When substitutional Al on the Sc site (Al_Sc) in amorphous O₀.₆Sc₀.₄ (site average) is calculated with r2SCAN (remark: the same calculation in HSE06 failed its lab check; a learned potential made the glass), the trap level Et − Ev (1+/0) is 0.31 eV and the trap level Et − Ev (0/1−) is 4.13 eV.
We ran HSE06 on interstitial Ca in amorphous Al2O3 (mean over sites) (remark: this method failed its lab check; a learned potential made the glass; the carrier often lies away from the defect) and found that its trap level Et − Ev (2+/1+) is 4.78 eV, its trap depth Ec − Et (2+/1+) is 0.68 eV, its trap level Et − Ev (2+/0) is 4.62 eV and its trap depth Ec − Et (2+/0) is 0.84 eV.
When substitutional Zn on the Si site (Zn_Si) in amorphous O₀.₄₅₄₅Hf₀.₁₈₁₈Si₀.₁₈₁₈N₀.₁₈₁₈ (site average) is calculated with r2SCAN (remark: the same calculation in HSE06 failed its lab check in oxides; a learned potential made the glass), the trap level Et − Ev (0/1−) is 0.58 eV, the trap level Et − Ev (1−/2−) is 0.85 eV and the trap level Et − Ev (0/2−) is 0.71 eV.
We ran HSE06 on substitutional Fe on the Si site (Fe_Si) in amorphous Si₀.₄N₀.₄O₀.₂ (site average) (remark: this method failed its lab check in oxides; a learned potential made the glass; the carrier often lies away from the defect) and found that its trap level Et − Ev (1+/0) is 0.13 eV and its trap depth Ec − Et (1+/0) is 4.55 eV.
We ran HSE06 on substitutional F on the O site (F_O) in amorphous O₀.₅₇₁₄In₀.₁₄₂₉Ga₀.₁₄₂₉Zn₀.₁₄₂₉ (site average) (remark: this method failed its lab check; a learned potential made the glass; only 2 of 6 sites gave a value) and found that its trap level Et − Ev (1+/1−) is 3.25 eV and its trap depth Ec − Et (1+/1−) is -0.55 eV.
We ran HSE06 on Cu at an interstitial site (Cuᵢ) in amorphous O₀.₇₅W₀.₂₅ (site average) (remark: this method failed its lab check; a learned potential made the glass) and found that its trap level Et − Ev (2+/1+) is 2.47 eV and its trap depth Ec − Et (2+/1+) is 1.30 eV.
When substitutional La on the Si site (La_Si) in amorphous N-Si (42.9 at.% Si, balance N) (site average) is calculated with HSE06 (remark: this method failed its lab check in oxides; a learned potential made the glass; the carrier often lies away from the defect), the trap level Et − Ev (0/1−) is 0.82 eV and the trap depth Ec − Et (0/1−) is 3.39 eV.
When a missing Al atom (v_Al) in amorphous O₀.₆₂₅Al₀.₂₅Hf₀.₁₂₅ (site average) is calculated with r2SCAN (remark: the same calculation in HSE06 failed its lab check; a learned potential made the glass), the trap level Et − Ev (1−/2−) is 0.96 eV, the trap level Et − Ev (2−/3−) is 1.08 eV and the trap level Et − Ev (1−/3−) is 1.02 eV.